- AlAs0.1875P0.8125/Al0.5625Ga0.4375As heterojunction on a (001) AlAs0.8125P0.1875 substrate: HSE06 + SOC electron barrier from the first layer into the second 0.589 eV, hole barrier from the first layer into the second -0.571 eV, theoretical first layer's gap 1.90 eV, theoretical second layer's gap 1.92 eV
- Al0.1875Ga0.8125N/In0.1875Al0.4375Ga0.375N on Al0.1875Ga0.8125N(10−10): HSE06 + SOC electron barrier from the first layer into the second -0.251 eV, theoretical first layer's gap 3.62 eV, theoretical second layer's gap 3.33 eV
- Ge/Si0.03125Ge0.96875 heterojunction on a (110) Si0.3125Ge0.6875 substrate: HSE06 + SOC electron barrier from the first layer into the second 0.0102 eV, hole barrier from the first layer into the second 0.0289 eV, theoretical first layer's gap 0.624 eV, theoretical second layer's gap 0.663 eV
- Al0.5625Ga0.4375Sb/GaAs0.1875Sb0.8125 on Al0.5625Ga0.4375Sb(001): HSE06 + SOC electron barrier from the first layer into the second -0.676 eV, hole barrier from the first layer into the second -0.262 eV, theoretical first layer's gap 1.24 eV, theoretical second layer's gap 0.302 eV
- InSb/In0.875Al0.125Sb heterojunction on a (001) InAs0.1875Sb0.8125 substrate: HSE06 + SOC electron barrier from the first layer into the second 0.133 eV, hole barrier from the first layer into the second 0.0789 eV, theoretical first layer's gap 0.102 eV, theoretical second layer's gap 0.313 eV
- InP/In0.625Ga0.375As heterojunction on a (110) InAs0.125P0.875 substrate: HSE06 + SOC electron barrier from the first layer into the second -0.347 eV, hole barrier from the first layer into the second -0.452 eV, theoretical first layer's gap 1.33 eV, theoretical second layer's gap 0.534 eV
- β-Al0.75Ga1.25O3/β-Al0.25Ga1.75O3 on β-Al0.75Ga1.25O3(001): a dielectric-dependent hybrid + SOC electron barrier from the first layer into the second -0.471 eV, theoretical first layer's gap 5.94 eV, theoretical second layer's gap 5.41 eV
- GaSb/In0.1875Ga0.8125As0.4375Sb0.5625 on GaSb(001): HSE06 + SOC electron barrier from the first layer into the second -0.443 eV, hole barrier from the first layer into the second 0.0932 eV, theoretical first layer's gap 0.589 eV, theoretical second layer's gap 0.240 eV
- GaAs/Al0.75Ga0.25As0.625P0.375 heterojunction on a (001) GaAs substrate: HSE06 + SOC electron barrier from the first layer into the second 0.0509 eV, hole barrier from the first layer into the second 0.555 eV, theoretical first layer's gap 1.30 eV, theoretical second layer's gap 1.91 eV
- LaInO3/SrSnO3 heterojunction on a (001) LaInO3 substrate: a dielectric-dependent hybrid + SOC (remark: this method failed a lab check: barrier for electrons) electron barrier from the first layer into the second -1.49 eV
- In0.125Al0.375Ga0.5As0.5625P0.4375/In0.25Al0.75P on In0.25Al0.75P(001): HSE06 + SOC electron barrier from the first layer into the second -0.272 eV, hole barrier from the first layer into the second 0.570 eV, theoretical first layer's gap 1.90 eV, theoretical second layer's gap 2.20 eV
- Zn0.125Cd0.875Te/Hg0.3125Mg0.6875S0.125Se0.25Te0.625 heterojunction on a (001) Zn0.25Cd0.75Te substrate: HSE06 + SOC electron barrier from the first layer into the second -0.258 eV, hole barrier from the first layer into the second 0.425 eV, theoretical first layer's gap 1.30 eV, theoretical second layer's gap 1.47 eV
- Zn0.375Cd0.625Se/Hg0.125Zn0.4375Cd0.3125Mg0.125Se on CdS0.375Se0.625(001): HSE06 + SOC electron barrier from the first layer into the second -0.00511 eV, hole barrier from the first layer into the second -0.0427 eV, theoretical first layer's gap 1.57 eV, theoretical second layer's gap 1.52 eV
- Al0.625Ga0.375Sb/In0.875Ga0.125As heterojunction on a (001) In0.875Ga0.125As substrate: HSE06 + SOC electron barrier from the first layer into the second -1.29 eV, hole barrier from the first layer into the second 0.438 eV, theoretical first layer's gap 1.19 eV, theoretical second layer's gap 0.341 eV
- In0.5625Ga0.4375As/In0.25Al0.25Ga0.5As heterojunction on a (001) InP substrate: HSE06 + SOC electron barrier from the first layer into the second 0.378 eV, hole barrier from the first layer into the second 0.0656 eV, theoretical first layer's gap 0.601 eV, theoretical second layer's gap 1.04 eV
- MgSe/GaAs on MgS0.5Se0.5(110): HSE06 + SOC (remark: this method failed a lab check: barrier for electrons) electron barrier from the first layer into the second -0.765 eV
- GaAs/Al0.25Ga0.75As0.5625Sb0.4375 heterojunction on a (001) GaAs substrate: HSE06 + SOC electron barrier from the first layer into the second 0.302 eV, hole barrier from the first layer into the second -0.480 eV, theoretical first layer's gap 1.30 eV, theoretical second layer's gap 1.13 eV
- InAs0.75P0.25/In0.5625Al0.4375As0.5P0.5 on InP(110): HSE06 + SOC electron barrier from the first layer into the second 0.557 eV, hole barrier from the first layer into the second 0.437 eV, theoretical first layer's gap 0.598 eV, theoretical second layer's gap 1.59 eV
- Hg0.6875Mg0.3125Te/CdTe heterojunction on a (001) CdTe substrate: HSE06 + SOC electron barrier from the first layer into the second 0.574 eV, hole barrier from the first layer into the second 0.168 eV, theoretical first layer's gap 0.524 eV, theoretical second layer's gap 1.27 eV
- Zn0.4375Cd0.5625Se/Cd0.6875Mg0.3125S heterojunction on a (001) Zn0.625Cd0.375Se substrate: HSE06 + SOC electron barrier from the first layer into the second 0.197 eV, hole barrier from the first layer into the second 0.821 eV, theoretical first layer's gap 1.67 eV, theoretical second layer's gap 2.69 eV
- Al0.3125Ga0.6875As/In0.1875Ga0.8125As0.3125P0.6875 heterojunction on a (001) GaAs substrate: HSE06 + SOC electron barrier from the first layer into the second -0.0473 eV, hole barrier from the first layer into the second 0.0727 eV, theoretical first layer's gap 1.72 eV, theoretical second layer's gap 1.74 eV
- β-Al0.25Ga1.75O3/β-Al0.75In0.25GaO3 on β-Al0.25Ga1.75O3(010): a dielectric-dependent hybrid + SOC electron barrier from the first layer into the second 0.250 eV, theoretical first layer's gap 5.31 eV, theoretical second layer's gap 5.58 eV
- GaAs/Al0.25Ga0.75As0.9375Sb0.0625 heterojunction on a (001) GaAs substrate: HSE06 + SOC electron barrier from the first layer into the second 0.165 eV, hole barrier from the first layer into the second 0.0192 eV, theoretical first layer's gap 1.30 eV, theoretical second layer's gap 1.49 eV
- In0.1875Al0.125Ga0.6875As/In0.125Ga0.875As0.8125P0.1875 on GaAs(001): HSE06 + SOC electron barrier from the first layer into the second 0.0156 eV, hole barrier from the first layer into the second 0.0570 eV, theoretical first layer's gap 1.23 eV, theoretical second layer's gap 1.30 eV